[r²SCAN+rVV10] HfO2(001) (monoclinic, clean surface), surface Hf atom (bonded to 5 O, and to Cl of the adsorbate; 0.9 Å below the adsorbate-free surface's top heavy atom; one of 2 alike) beside intact adsorbed SiCl4, adsorption density 0.95 nm⁻² (remark: the surface is metastable, as it has a lower form; at best metastable, as a reacted form is lower): shortest bond length Hf-O = 1.98 Å, longest bond length Hf-O = 2.42 Å, bond length Hf-Cl (to the adsorbate) = 2.54 Å